Computed values

[PBE0-D3(BJ)/SMD//B3LYP-D4] solution reaction H2O2 + Hf(OH)3(NHHf(OH)3) → Hf(OH)3(OOH) + Hf(OH)3(NH2) (solvent: water), non-ionized species at 1 mol·L⁻¹ in pure water, solvent not modeled explicitly (remark: checked against only a few measurements): ΔG of reaction (25 °C) = -58.6 kJ mol⁻¹
[ωB97M-V/SMD//B3LYP-D4] aqueous Si-Si cleavage reaction between HF and the SiF3-SiH(SiH3)2 cluster model of silicon, associative pathway, 3 additional explicit waters, etchant concentration 1 mol/L (remark: this method missed its lab check; B3LYP-D4 and ωB97M-V disagree, so the saddle may be misplaced; a lower path may exist): gas-phase electronic contribution to the activation free energy at 25 °C = 73.9 kJ mol⁻¹, continuum solvation contribution to the Gibbs energy of activation at 25 °C = -37.4 kJ mol⁻¹, ΔZPE term of the free-energy barrier ΔG‡ at 25 °C = 1.0 kJ mol⁻¹, thermal enthalpy component of the free energy barrier at 25 °C = 3.4 kJ mol⁻¹, activation entropy term −TΔS‡ at 25 °C = 42.6 kJ mol⁻¹
[r2SCAN with semicore states] amorphous In-Ga-Zn oxide (In:Ga:Zn = 2:1:3), defect-free (remark: such values missed their lab check; a learned potential made the glass): mean size of the quadrupole coupling C_Q of ⁶⁷Zn, highest of 7 quenched samples = 24.1 MHz, 1σ scatter of the mean absolute C_Q = e²qQ/h of ⁶⁷Zn over 7 quenched samples = 1.6 MHz, gallium-71 mean absolute C_Q (average of 7 quenched samples) = 16.3 MHz, average magnitude of the ⁷¹Ga quadrupole coupling constant C_Q, minimum of 7 quenched samples = 14.5 MHz, gallium-71 mean absolute C_Q (max of 7 quenched samples) = 18.2 MHz, 1σ scatter of the mean quadrupole coupling constant magnitude C_Q of ⁷¹Ga over 7 quenched samples = 1.3 MHz
[PBEsol on HSE06 geometries] A-type lanthana, (N_{O}–F_{O}) defect complex, charge -1, spin 1/2, on the O site with 6 La at a mean 2.73 Å and the O site with 4 La at a mean 2.39 Å, about Cs symmetry, nucleus: La with 1 N at 2.30 Å and 6 O at 2.38 to 2.83 Å, 6.69 Å from the atom with the most spin (remark: hardly checked against measurements for such a metal; this charge is never the stable one; the defect's images may have set the spin's place; the orbital term is left out, and may be large; the isotropic part lacks core polarization): isotropic part of the ¹³⁹La hyperfine tensor = 26.4 MHz, b(¹³⁹La) (A∥ = a_iso + 2b) = -0.61 MHz
[rev-vdW-DF2 with HSE06 band edges] As2Se3 (arsenic selenide) (C2/m, monoclinic), Nb_{As} center, 4i lattice site bonded to 6 Se, mean bond length 2.68 Å, formation energies referenced to the elements in their standard phases (remark: not checked against measurements): defect formation energy at mid-gap = -1.51 eV, favored charge state for the Fermi level at the gap center = 2 e
[r²SCAN] gallium zinc oxide (amorphous, 1 Ga per 5 Zn), O atom (bonded to 3 Zn; to 4 Zn without the defect; 3.64 Å from the defect) at interstitial H (charge -1; as a hydroxyl; nearest metals Zn at 2.5 Å, Zn at 2.5 Å, Zn at 2.6 Å, Zn at 2.6 Å and Zn at 2.9 Å) (remark: such values missed their lab check; a learned potential made the glass; it may ionize in a larger cell; metals trap two of the electrons, and in HSE06 such forms are almost never as stable as charge +1; includes a lasting rearrangement of the glass): nuclear quadrupole coupling constant C_Q of ¹⁷O = 3.20 MHz, quadrupolar asymmetry parameter η_Q = 0.40
[r2SCAN on HSE06 geometries] beta-gallium(III) oxide (C2/m, monoclinic), Sr_{Ga} center, charge +1, spin 1, on the Ga site with 6 O at a mean 2.00 Å, about Cs symmetry, nucleus: O with 2 Ga at 1.89 to 2.07 Å and 1 Sr at 2.39 Å, with the most spin, mean of 2 alike (remark: a lower, rearranged state exists; in a test radical the isotropic part was over 25% off the all-electron value): isotropic part of the ¹⁷O hyperfine tensor = -54.8 MHz, uniaxial hyperfine constant b of the oxygen-17 nucleus (A∥ = a + 2b) = -43.6 MHz
[r2SCAN on r2SCAN+rVV10 geometries] hydroxyl-covered (0001) face of alpha-Al2O3 bearing 15.3 bridged OH groups per square nanometre, C atom (in a molecule with no bond to the surface; bonded to 3 H and Pt; one of 3 alike) of intact adsorbed Pt(MeCp)Me3, adsorption density 0.73 nm⁻²: ground-state QTAIM charge of C = -0.11 e, q_Bader(C) with the core hole (hole charge included) = -1.01 e, Bader electron gain ΔN of the adsorbate in response to core ionization (overestimates the transferred charge) = 0.05, full span of initial-state C 1s XPS shifts within the set of like atoms (highest − lowest) = 0.12 eV
[PBEsol] chlorine substituting for nickel at the coincidence interface between Si-terminated NiSi2(111) and Ta-terminated WC-type TaN(0001), one impurity atom per 0.88 nm², near-coincidence match of 7:12 surface cells, in-plane rotation 10.9°, misfit accommodated by straining TaN -1% and -1% (remark: not checked against measurements; an idealized interface, with no sites tried inside the TaN; the solute relaxes over 1 Å off that site): min E_seg vs. substitutional solute in bulk NiSi2 (E_seg < 0: segregation favored) = -2.47 eV
[a mean-field microkinetic model on optB88-vdW//rev-vdW-DF2 (worse than guessing on published processes)] thermal ALD of W on W(110) from WCl5, then HCOOH, doses: 10 Pa for 2 s then 100 Pa for 10 s, with 5 s purges (remark: this model missed its lab check; saturation is unsure, as dense layers rebuild the surface; no growth of W, with solid WOCl3 favoured; that may be false, as this functional puts deposition too far uphill): net W loading per cycle at T = 100 °C = 0.00 atoms/nm²
[r²SCAN] monoclinic hafnia, (Y_{Hf}–Mg_{Hf}) defect complex, defect charge of -1 (remark: such values missed their lab check, which had only other elements): initial-state chemical shift of the hafnium 4f binding energy for one atom 4.4 Å from the centre of the defect, referenced to the perfect lattice = -0.27 eV, initial-state chemical shift of the hafnium 4f binding energy for one atom 4.7 Å from the centre of the defect, referenced to the perfect lattice = -0.22 eV
[ωB97M-V/SMD//B3LYP-D4 with 12 explicit outer waters] [Hf(C2H3O2)2(H2O)4]²⁺ in aqueous solution, dodecahedral, singlet, ligand bound by 4 carboxyl O; ligand, in any protonation state: acetate: total charge on the outer waters from IAO population analysis = 0.68 e
[rev-vdW-DF2] the reaction MoO2I* → MoOI* + O* on Mo/Si-terminated tetragonal MoSi2(110) (remark: this method missed its lab check): forward activation barrier from the adsorbed reactant = 0.46 eV
[HISS] rutile tin dioxide (P42/mnm, tetragonal), O_{i} center, μ_tot(q = +1) = 1 μB, μ_tot(q = 0) = 0 μB (remark: such values missed their lab check): vertical emission energy for recombination of a conduction band electron with the defect in charge state +1 = 0.65 eV, vertical optical transition energy for hole ionization at q = +1 = 3.40 eV
[r²SCAN] indium zinc oxide (amorphous, 1 In per 3 Zn), O atom (neighbours Zn at 1.93 Å (which has 4 O), Zn at 2.01 Å (5 O), In at 2.11 Å (6 O), Zn at 2.23 Å (4 O); 3.99 Å from the defect) at interstitial H (charge -1; as H on metal; nearest metals Zn at 1.5 Å, Zn at 1.8 Å, Zn at 2.1 Å, Zn at 2.7 Å and Zn at 3.1 Å) (remark: such values missed their lab check; a learned potential made the glass; usually not the lowest form at this charge): nuclear quadrupole coupling constant C_Q of ¹⁷O = 2.13 MHz, quadrupolar asymmetry parameter η_Q = 0.43
[HSE06 ΔSCF on r2SCAN geometries] amorphous 3:1:2 indium-gallium-zinc oxide, O atom (neighbours Zn at 1.94 Å (which has 4 O), In at 2.08 Å (6 O), In at 2.21 Å (6 O), In at 2.28 Å (6 O); 2.69 Å from the defect) at interstitial H (charge -1; as H on metal; nearest metals In at 1.8 Å, Zn at 2.0 Å, Ga at 2.7 Å, In at 2.8 Å and Zn at 2.9 Å) (remark: not checked against measurements; a learned potential made the glass; usually not the lowest form at this charge; includes a lasting rearrangement of the glass; without the cell's charged background, about 0.2 eV higher per unit of positive charge): O 1s binding energy relative to the average for oxygen in the defect-free film = -0.50 eV
[r2SCAN+rVV10] orthorhombic (Pca2_1) Hf0.5Zr0.5O2(001) ferroelectric capacitor with Ti-terminated TiN(111) electrodes at zero bias, 8 cation planes thick, ordered alloy, rock-salt TiN strained to fit the film, abrupt single-domain model, polarization counted from cubic fluorite, with 1/6 O removed for each outermost cation at its top interface (remark: not checked against measurements; a band edge is near the Fermi level in r2SCAN+rVV10, so carriers may spill into the film; electrons in the film probably pin an interface's barrier): difference in average electron barrier height of the two interfaces (polarization up minus down) = -0.07 eV
[r2SCAN on HSE06 geometries] diamond-cubic Ge (Fd-3m), In on Ge's site next to a vacancy of Ge, at the measured lattice, charge 0, spin 1/2, about C2h symmetry, nucleus: In with 6 Ge at 2.87 to 2.90 Å, part of the defect, 2.87 Å from the atom with the most spin (remark: probably depends on the cell's size; sensitive to the k-mesh; the isotropic part lacks core polarization; in a test radical the isotropic part was over 25% off the all-electron value): ¹¹⁵In isotropic hyperfine constant = -100 MHz, b(¹¹⁵In) (A∥ = a + 2b) = -6.01 MHz
[HSE06 on r2SCAN geometries] amorphous form of InGaZnO4, O atom (bonded to 1 In, 1 Ga and 1 Zn; 2.80 Å from the defect) at an O vacancy with one H 3.5 Å away (charge -1; as H on metal; the missing O was bonded to 3 In and 1 Zn; the metals nearest to the vacant site are Zn at 1.5 Å, Zn at 1.7 Å, Zn at 1.8 Å, Zn at 2.4 Å and Zn at 3.2 Å) (remark: such values missed their lab check; a learned potential made the glass; metals trap two of the electrons, and in HSE06 such forms are almost never as stable as charge +1; includes a lasting rearrangement of the glass): nuclear quadrupole coupling constant C_Q of ¹⁷O = 4.36 MHz
[optB86b-vdW on r2SCAN geometries] PtAl2 (platinum dialuminide) (Fm-3m, cubic), Pd_{Al} center, rich limits from the elemental reference phases or the onset of spontaneous vacancy formation, neglecting secondary compound phases (remark: not checked against measurements): Pd impurity formation energy in the Pt-rich limit, referenced to bulk Pd = -0.33 eV, Pd impurity formation energy in the Al-rich limit, referenced to bulk Pd = 1.00 eV
[r²SCAN] AlAs (aluminum arsenide), Se_{As} center, defect charge of +1 (remark: such values missed their lab check, which had only other elements; one k-point can split like atoms by about 0.3 eV): Al 2p core-electron binding energy shift ΔCEBE referenced to defect-free bulk (initial-state model, mean of 4 atoms at a distance of 2.6 Å from the defect centre) = 0.74 eV
[r2SCAN+rVV10] dimerized Si(100)-(2×1) slab with one Si–NH2 and one Si–H bond per dimer (all Si–NH2 on the same side of the row), band of the wag of NH2 bonded to Si (4 modes per cell) at the reacting site before the step N-H* + MoO2Cl2 → N-MoO2Cl* + HCl, 1.2 nm² supercell: harmonic wavenumber of the lowest mode in the band = 534 cm-1, harmonic wave number of the uppermost mode in the band = 549 cm-1
[LAK with a full core hole on r2SCAN geometries] gallium zinc oxide (amorphous, 1 Ga per 2 Zn), O atom (neighbours Zn at 1.90 Å (which has 4 O), Zn at 1.98 Å (4 O), Zn at 1.98 Å (4 O), Zn at 2.03 Å (4 O)), quenched, defect-free, sample ID 4, 1 eV broadening applied, energy calibrant: measured ZnO peak (remark: not checked against measurements; a learned potential made the glass): O K-edge XANES peak height (absolute cross section, peak 1 of 3) = 1.13 Mb, cross section at the 2nd of 3 maxima in the O K-edge NEXAFS = 0.46 Mb, O K-edge absorption cross section at the 3rd of 3 peaks = 0.36 Mb
[BEEF-vdW + harmonic transition-state theory on rescaled rev-vdW-DF2 geometries and vibrations] B migration at Cu(100) (toward the bulk), 1.7 B atoms per nm², from the lowest-energy adsorption site to the lowest-energy subsurface site at depth ≤ 2.15 Å (remark: not checked against measurements): log10 of the rate coefficient in 1/s at 200 °C = 8.3, log10 of the rate coefficient in 1/s at 300 °C = 9.1, log10 of the rate coefficient in 1/s at 400 °C = 9.7